Simulation summary

DFT (LDA) predicts that YScTe4 (C2/m) (remark: doubtful: it includes the strain energy of another functional's geometry) has an energy relative to the C2/c order of -14.07 meV/atom. rev-vdW-DF2 gives LuInCl6 (C2/m) an energy relative to the C2/c order of 3.312 meV/atom. r²SCANh predicts that Pb3S2Te (C2/m) (C2/m configuration) (remark: doubtful: it includes the strain energy of another functional's geometry) has an energy relative to the C2/c order of -8.419 meV/atom.